According to HSE06, MgZn$_{2}$Se$_{3}$ (No. 9) has a computed E$_{g}$ (direct) of 2.84 eV and a computed fundamental gap including spin–orbit effects of 2.71 eV.
According to HSE06, 2H-SnS2 (P-3m1) has a computed E$_{g}$ (direct) of 2.61 eV. Experiment gives SnS2 (P-3m1) a smallest direct gap of 2.88 eV (CdI2 type (C6), direct transition, optical absorption).
According to HSE06, Sr$_{6}$Y$_{2}$Al$_{4}$O$_{15}$ (No. 5) has a computed E$_{g}$ (direct) of 5.80 eV.
According to HSE06+D3, MgCd$_{3}$Se$_{4}$ (No. 215) has a computed E$_{g}$ (direct) of 2.12 eV, a computed fundamental gap including spin–orbit effects of 1.98 eV, a density of 5.20 g/cm^3 and a ΔE vs. competing phases of 25 meV/atom.